HSEsol predicts that Nb3Ir (Pm-3n, No. 223) has a net moment of 0.00 μB/atom.